Simulation summary

[ωB97M-V/SMD//B3LYP-D4 with no outer waters] [Ge(C2O4)2(OH)(H2O)]⁻ anion in water, octahedral, singlet, ligand bound by 4 carboxyl O; ligand, in any protonation state: oxalate: IAO charge on Ge = 1.73 e, mean intrinsic atomic orbital charge per oxalate ligand = -1.26 e, intrinsic atomic orbital (IAO) charge of the hydroxo ligand = -0.48 e, intrinsic atomic orbital (IAO) charge of the aqua ligand = 0.26 e, IAO charge on the most positive H = 0.457 e
[ωB97M-V/SMD//B3LYP-D4 with no outer waters] [Ge(C6H5O3)(OH)3(H2O)] (solvent: water), distorted octahedral, singlet, ligand bound by 1 carbonyl O and 1 phenolic O; ligand, in any protonation state: maltolate: IAO charge on Ge = 1.68 e, intrinsic atomic orbital charge on the maltolate ligand = -0.28 e, mean IAO charge of the hydroxo ligands = -0.51 e, intrinsic atomic orbital (IAO) charge of the aqua ligand = 0.11 e, IAO charge on the most positive H = 0.422 e